compound	symmetry	theory	calculated energy band gap [eV]
orthorhombic AlTaO4	Pbcn, orthorhombic	HSE06	5.01